Calculated properties

scandium nickel germanide ScNiGe [Pnma, No. 62] by r2SCAN+rVV10 → formation enthalpy -0.87 eV per atom
BaSr2IrO5 [Immm] by r2SCAN → formation enthalpy -2.37 eV per atom
titanium tin oxide TiSnO4 [Cmmm, No. 65] by r2SCAN → formation enthalpy -2.57 eV per atom
Ni-Ru compound Ni2Ru [Immm, No. 71] by OFR2 → formation enthalpy 0.12 eV per atom